First-principles data

[PBEsol] sodium sulfide (space group No. 62), (001) facet, film thickness 4.2 Å: E_vac − E_VBM = 3.05 eV
[LDA] ordered ZnS0.75Se0.25 (space group No. 8), (010) facet, film thickness 5.8 Å: E_vac − E_VBM = 6.18 eV
[PBE] InBP2, (11-20) surface slab, around 7 Å in thickness, indices relative to the ordered structure's axes, outermost P exchanged for As: E_vac − E_VBM = 4.76 eV
[PBEsol] carbon dioxide (space group No. 152), (0001) facet, film thickness 7.7 Å: E_vac − E_VBM = 9.19 eV
[r2SCAN] MgCd2SeTe2 (space group No. 8), (010) facet, film thickness 9.0 Å: E_vac − E_VBM = 5.92 eV
[HSE06@PBE] w-BN (space group P63mc), (11-20) surface, 3.8 Å film: E_vac − E_VBM = 7.00 eV
[PBE+D3(BJ)] cubic silver oxide (space group No. 224), (111) facet, film thickness 5.4 Å: E_vac − E_VBM = 5.30 eV
[HSE06@PBE] Al3P2As (space group No. 44), (100) facet, film thickness 5.8 Å: E_vac − E_VBM = 5.93 eV